Computed values

formula	symmetry	functional	result
TiOCl3	P2_1, no. 4	r2SCAN+rVV10	minimum titanium–oxygen bond distance d_min 1.92 Å; closest Cl–Cl contact distance 2.01 Å; minimum titanium–chlorine bond distance d_min 2.18 Å
BiCu4SrP2	P4/mmm, no. 123	r2SCAN meta-GGA	electric field gradient V_zz at Sr -0.63 ×10²¹ V/m²; η of the EFG at Sr 0.00; Sr NQCC (absolute value) 4.66 MHz; highest Sr NQR frequency 0.777 MHz; electric field gradient V_zz at Cu -4.22 ×10²¹ V/m²; η of the EFG at Cu 0.04
In2Mg2Ca	I4/mmm, no. 139	r2SCAN meta-GGA	resistivity–mean free path product along the worst axis 30.4 ×10⁻¹⁶ Ω m²
C5H9NO	P2_1/c, no. 14	r2SCAN+rVV10	valence-band separation E_v1 − E_v2 0.00 eV